Computed values

crystal	case	functional	remark	height of the +4/+3 charge-state transition level above the valence band maximum of monoclinic HfO2 [eV]
O vacancy with 2 N in place of 2 O beside it near the interface of monoclinic HfO2(001) on amorphous SiO2	located in the monoclinic-phase HfO2, 0.2 Å off interface #1	HISS	one site in one model; a metastable level in HSE06; involves a charge at which two N have bonded as N2 or its anion; a nearby site is lower; a lower state of another sort isn't counted; the defect moves or rebonds away from this site; includes a wider rearrangement of the stack; the same calculation in HSE06 missed its lab check	2.47